DFT results

With r2SCAN, we obtain for Al₄MoW₂Ge₂ (C2, No. 5) a calculated band gap with spin-orbit coupling of 0.00 eV.
Calculations on Pt₃Ca₃Ge (C2/m, No. 12) with r2SCAN yield a calculated band gap with spin-orbit coupling of 0.00 eV.
Calculations on Ga₂Pd₈Sb (C2/m, No. 12) with r2SCAN yield a calculated band gap with spin-orbit coupling of 0.00 eV.
Calculations on IrBa₄Se (C2/m, No. 12) with r2SCAN+rVV10 yield a calculated band gap with spin-orbit coupling of 0.00 eV.
With r2SCAN+U, we obtain for Ac3NiAl2O9 (P-3m1) a calculated band gap with spin-orbit coupling of 0.00 eV.
Calculations on Sn₃AuCu (P-1, No. 2) with r2SCAN yield a calculated band gap with spin-orbit coupling of 0.00 eV.
With HSE06, we obtain for Cs4RbK3H8 (R-3m) a calculated band gap with spin-orbit coupling of 3.40 eV.
With r2SCAN+rVV10, we obtain for PuPaNa₂Se₄ (P2/m, No. 10) a calculated band gap with spin-orbit coupling of 0.00 eV.
Calculations on ZnAu₄Ba₂Si₃ (P-4m2, No. 115) with r2SCAN yield a calculated band gap with spin-orbit coupling of 0.00 eV.
Calculations on LaSbTe (Pnma) with HSE06 yield a calculated band gap with spin-orbit coupling of 0.13 eV.
With r2SCAN, we obtain for Pt₂Rh₃Mn₃ (Cmmm, No. 65) a calculated band gap with spin-orbit coupling of 0.00 eV.
With r2SCAN, we obtain for Pt₂Mg₄GeSi (P-6m2, No. 187) a calculated band gap with spin-orbit coupling of 0.00 eV.